1. CaSnSe2 in No. 123: r²SCAN+rVV10 G 31 GPa, Young's modulus E 79 GPa
2. La3Ge2Si2 in Immm: r2SCAN G 47.3 GPa, Young's modulus E 117 GPa
3. BaCd2Cl6 in P-31m: r²SCAN+rVV10 G 9 GPa, Young's modulus E 26 GPa
4. Cu3Co3Te2O12 in I213: r²SCAN+U G 60 GPa, Young's modulus E 160 GPa
5. Zr2Nb2C3 in No. 12: r2SCAN G 141 GPa, Young's modulus E 344 GPa
6. Na2MgCl4 in No. 55: r²SCAN+rVV10 G 16 GPa, Young's modulus E 41 GPa
7. alpha-Cu3V2O8 in P-1: r²SCAN+U G 34 GPa, Young's modulus E 90 GPa
8. Mn2ZnN in No. 63: r2SCAN G 86 GPa, Young's modulus E 202 GPa
9. ZnCoFe4O8 in F-43m: r²SCAN+U G 74 GPa, Young's modulus E 195 GPa [experiment: Co0.5Zn0.5Fe2O4 (alloy, Fd-3m): Young's modulus = 164 GPa (polycrystal, sintered, measured density 5.19 g/cm3)]
10. MgTa3Ru4 in No. 47: r2SCAN G 110 GPa, Young's modulus E 287 GPa
11. FeRh6B3 in No. 8: r2SCAN G 66 GPa, Young's modulus E 182 GPa
12. Cu2ZrSn in No. 194: r2SCAN G 55 GPa, Young's modulus E 144 GPa